Simulation summary

B2 MnPt [Pm3̄m] by GGA-PBEsol (remark: not the ground state) -> total magnetic moment per atom 2.18 Bohr magnetons per atom